Cr3Si-type V3As, (110) in-plane biaxial strain of +1.5%, no out-of-plane cell relaxation by PET-OMat-S (machine-learned potential) (remark: without LO-TO splitting) -> highest-frequency Γ mode without LO–TO splitting 255 1/cm